Simulation summary

formula, system, theory, remark, ΔE_B(Ga 2p3/2) relative to the substrate line [eV]
bare β-Ga2O3(010), "surface Ga atom (bonded to 3 O, and to O of the adsorbate; 0.1 Å below the adsorbate-free surface's top heavy atom) beside intact adsorbed acetylacetone (enol), coverage 0.73 per nm²", PBEsol ΔSCF on r²SCAN+rVV10 geometries, "its lab check passed, but had no case like this; the surface is metastable, as it has a lower form; at best metastable, as a reacted form is lower; a bond of the surface opens", -0.19